DFT results

sinoite (Si<sub>2</sub>N<sub>2</sub>O), +2.4% shear strain between [100] and [010]; LAK; electron effective mass m* 0.48 m0
Sc4Ag4Te7Se in R3m; GGA-PBEsol; electron effective mass m* 0.50 m0
C<sub>16</sub>H<sub>11</sub>IO in P1; r2SCAN+D3(BJ) (remark: doubtful); electron effective mass m* 5.01 m0
Sr<sub>2</sub>Ca<sub>2</sub>Sb<sub>2</sub>S in I4/mmm; MS1; electron effective mass m* 0.29 m0
Pb<sub>3</sub>HgSe<sub>4</sub> in P1; SCAN; electron effective mass m* 0.27 m0
C5FeSe5 in C2/c; r²SCAN; electron effective mass m* 3.13 m0
CdBe<sub>4</sub>S<sub>2</sub>Se<sub>3</sub> in Imm2; r²SCAN (remark: doubtful); electron effective mass m* 0.48 m0
Pb<sub>2</sub>Mg<sub>2</sub>SSe<sub>3</sub> in P3m1, on the lattice of Pb2Cd2SSe3; GGA-PBEsol; electron effective mass m* 0.43 m0